Computed values

| crystal | symmetry | theory | remark | ΔE_mix vs. C2/m Sn5CdSe6 and C2/m Sn5CdTe6 [meV per atom] |
|---|---|---|---|---|
| CdSe3Sn5Te3 | P1, No. 1 | BEEF-vdW | doubtful: it includes the strain energy of another functional's geometry | -0.911 |